Simulation summary

Compound	System	Functional	Remark	ΔE between final and initial polarization states, E_final − E_initial, with dopants kept on their original sites [meV per formula unit]	Spontaneous polarization Ps (half the switched charge along c) [μC/cm²]
Zn- and W-codoped o-Hf0.5Zr0.5O2 (Pca2₁), Zn at 3.12% and W at 3.12% of the cation sublattice	stress-free, one quasi-random Hf15Zr15ZnWO64 cell, uniform polarization reversal with the polar and spacer layers swapping roles	PBEsol	not checked against measurements	-0.5	53.3
polar orthorhombic (space group No. 29) HfO2 with Sr on 3.12% of cation sites, compensating V_O on 1.56% and uncompensated V_O on 1.56% of O sites	stress-free, one quasi-random Hf31SrO62 cell, uniform polarization reversal with the polar and spacer layers swapping roles	LDA	not checked against measurements	25.0	55.4
polar orthorhombic (Pca21) Hf0.5Zr0.5O2 with Ca on 3.12% of the cation sites and Ta on 6.25% of the cation sites	stress-free, one quasi-random Zr15Hf14Ta2CaO64 cell, uniform polarization reversal with the polar and spacer layers swapping roles	r²SCAN	not checked against measurements	0.4	52.0
polar orthorhombic (Pca21) Hf0.5Zr0.5O2 with Ba on 3.12% of the cation sites and compensating vacancies on 1.56% of the O sites	(001) film at +2% biaxial strain, one quasi-random Zr16Hf15BaO63 cell, uniform polarization reversal with the polar and spacer layers swapping roles	LDA	not checked against measurements	19.9	45.9
polar orthorhombic (Pca21) Hf0.75Zr0.25O2 with Mg on 3.12% of the cation sites and compensating vacancies on 1.56% of the O sites	stress-free, one quasi-random Hf23Zr8MgO63 cell, uniform polarization reversal with the polar and spacer layers swapping roles	r2SCAN+rVV10	not checked against measurements	19.1	50.7
Y- and Ta-codoped o-Hf0.5Zr0.5O2 (Pca2₁), Y at 6.25% and Ta at 6.25% of the cation sublattice	(001) film at +2% biaxial strain, one quasi-random Hf14Zr14Y2Ta2O64 cell, uniform polarization reversal through the tetragonal structure	PBEsol	not checked against measurements; the tetragonal structure is no minimum here, so the path may pass by others	-4.0	45.7